Calculations on ZnHg3Se4 [P-43m] with GGA-PBE yield a longitudinal wave speed cL in a polycrystal of 3.077 km s⁻¹, an isotropic aggregate VS of 1.504 km s⁻¹ and a θD from the mean sound velocity of 163.9 K.
Calculations on B2 AlPd with GGA-PBEsol yield a longitudinal wave speed cL in a polycrystal of 5.597 km s⁻¹, an isotropic aggregate VS of 2.670 km s⁻¹ and a θD from the mean sound velocity of 369.7 K.